We ran r2SCAN+SOC on Cu4YZn2 (space group I4/mmm) ((001) biaxial strain, ε = +2.25%) and found that its theoretical E_gap is 0.00 eV.
When Pd3PtSc2 (space group R-3m) (fixed Sc2Co3Pt cell) is calculated with SevenNet-l3i5 (machine-learned potential) (remark: without LO-TO splitting), the top zone-centre optical mode is 483 cm-1.